First-principles data

an N dangling bond (backed by three Ga) with added H near the interface of HfO2 on GaN(0001) (1.3 Å into the GaN from interface 2, the N face, (000-1), of GaN against HfO2) was studied in DFT-r2SCAN (remark: one site in one model; a lower structure may be missing; not checked against measurements), where its H passivation (binding) energy vs. interstitial H at 5.1 Å depth in GaN, EF − E_VBM = 0 in GaN, positive if bound equals 1.54 eV, its binding energy (positive if bound) relative to interstitial H 5.1 Å into the GaN, Fermi level at mid-gap of GaN equals 2.17 eV and its energy to release H into an interstitial site 5.1 Å into GaN, Fermi level at the GaN conduction-band minimum equals 2.17 eV.